[r²SCAN+D3(BJ)] rhombohedral Ga₄PdRh₂Y in R3̄m, neutral palladium-site vacancy, 32-atom supercell, elemental reference states: defect formation energy = 1.06 eV
[DFT-PBEsol] 2H-copper(I) aluminate, aluminum-site titanium, site fraction 1/18: substitution energy = 1.30 eV
[EAM (force field)] tetragonal Ag₄Pd₅ in I4/mmm (remark: without LO-TO splitting): top optical phonon = 175 cm-1
[DFT-r2SCAN] monoclinic Ta₄CN(010) in C2/m, film thickness 4.6 Å: work function = 3.62 eV
[DFT-PBEsol] tetragonal NiNbSi₂(100) in P4/nmm, film thickness 7.1 Å: surface energy = 2.50 J/m2
[DFT-HSE06] GaAlTe3 in Cc, (010) surface, 18.9 Å film: mean distance to the nearest neighbour = 2.584 Å, distance between the film's outermost nuclei = 17.52 Å, shortest distance between two atoms = 2.515 Å
[DFT-PBEsol] SrS3 in Aea2, (010) surface, 8.1 Å film: electron affinity = 3.61 eV
[DFT-HSE06] InGa2P2Sb in Cm: theoretical band gap = 1.15 eV
[optB88-vdW] orthorhombic zinc germanium nitride in Pna2₁, zinc-site gold, site fraction 1/8: net spin moment of the cell = 0.997 μB, largest spin moment on one atom = 0.329 μB
[DFT (LDA)] tetragonal MoWNbTa(110) in P4mm, film thickness 11.3 Å (remark: doubtful: it includes the strain energy of another functional's geometry): surface energy = 3.10 J/m2
[DFT-r2SCAN] tetragonal InAg₂Rh in P4/mmm, neutral indium on the rhodium site, calculated in a cell of 32 atoms: mean outward shift of the defect site's first shell of neighbours = 0.065 Å, largest shift of a host atom = 0.148 Å
[PBEsol+DMFT] Li2MnF5 in C2/c, neutral F vacancy (next to 3 Li and 1 Mn), 32-atom cell: largest lasting moment of a d shell in the paramagnet = 4.884 μB, largest instantaneous moment of a d shell = 4.895 μB
[DFT-r2SCAN] monoclinic Co₂Ir(001) in C2/m, film thickness 11.6 Å: mean distance to the nearest neighbour = 2.483 Å, distance between the film's outermost nuclei = 10.04 Å, shortest distance between two atoms = 2.453 Å
[HISS] orthorhombic Zr₃GeN in Cmcm: density of states within about 0.4 eV of the Fermi level = 0.331 states/eV per atom
[DFT-r2SCAN] LaCoAs2 in P4/nmm, neutral Co vacancy, 32-atom cell, from the pure elements (remark: doubtful): defect formation energy = 0.31 eV
[DFT-HSE06] Ta4Nb2C3 in P31m, neutral N interstitial, 27-atom cell: density of states within about 0.4 eV of the Fermi level = 0.257 states/eV per atom
[GAM] tetragonal InBaP(110) in P4/nmm, film thickness 9.6 Å: work function = 3.40 eV
[DFT-r2SCAN] kotulskite (palladium monotelluride), tellurium-site phosphorus, site fraction 1/16: substitution energy = 0.56 eV
[AM05] tetragonal Zn₂AuNi₃ in P4/mmm (remark: doubtful: it includes the strain energy of another functional's geometry): energy of formation = -0.17 eV/atom
[DFT-HSE06] trigonal Ni₂Pt₇(112̄0) in P3̄1m, film thickness 7.1 Å: theoretical band gap = 0.00 eV
[r²SCAN-L] tetragonal Ag₃AuSc₂ in P4mm, silver-site lead (next to 5 Ag and 5 Sc), site fraction 1/12: density of states within about 0.4 eV of the Fermi level = 0.339 states/eV per atom
[DFT-PBEsol] monoclinic ordered AlAs₀.₅Sb₀.₅ in Pm, neutral aluminum-site vacancy (site 3 of 6), calculated in a cell of 24 atoms: theoretical gap between filled and empty levels = 0.000 eV
[r²SCAN+rVV10+SOC] orthorhombic PtCaAs(110) in Pmc2₁, film thickness 3.9 Å: ionization energy = 2.82 eV
[DFT-PBEsol] K3WS4 in I-43m, (001) surface, 15.2 Å film: surface energy = 0.23 J/m2
[DFT-HSE06] ScSeS in P21, (100) surface, 11.0 Å film (remark: doubtful: the cell's symmetry or starting geometry may have kept it from a lower structure): work function = 4.46 eV
[DFT-r2SCAN] SrLa4Ag5 in P4/mmm, (110) surface, 8.0 Å film: mean distance to the nearest neighbour = 3.189 Å, distance between the film's outermost nuclei = 5.610 Å, shortest distance between two atoms = 3.072 Å
[DFT-r2SCAN] In2Ga2AsSb3 in Amm2: energy of formation = -0.24 eV/atom
[AM05] Co3Ni4Cu in P4mm: density of states within about 0.4 eV of the Fermi level = 1.223 states/eV per atom, spin polarisation near the Fermi level = -61.39 %, largest spin moment on one atom = 1.681 μB
[DFT (LDA)] monoclinic AlGa₃In₂Sb₆ in Pm, neutral aluminum on the gallium site (site 3 of 3), 24-atom supercell, elemental reference states (remark: doubtful: it includes the strain energy of another functional's geometry): defect formation energy = -0.08 eV
[r²SCAN+rVV10] SrMg6Ga2 in P4/mmm, Cd substituting for Mg (site 1 of 3), 1 in 24: density of states within about 0.4 eV of the Fermi level = 0.362 states/eV per atom
[DFT-r2SCAN] hexagonal Pt₃SrSi₂ in P6₃/mmc (remark: doubtful): density of states within about 0.4 eV of the Fermi level = 0.401 states/eV per atom
[DFT-r2SCAN] tetragonal AlGa₂NP₂ in I4̄m2, aluminum-site indium, site fraction 1/5: lattice constant a = 3.665 Å, lattice constant c = 15.45 Å, mean distance from the doped site to its 4 nearest neighbours = 2.466 Å, change in volume per atom = 1.569 %